{"formula": "rhombohedral barium titanium oxide", "sg": "R3m", "case": "Ni on the Ba site", "xc": "DD-RSH-CAM", "d_min(Ni–O), q = -2 [Å]": 2.07, "magnitude of the Ni displacement from its lattice site for defect charge -2 [Å]": 1.33}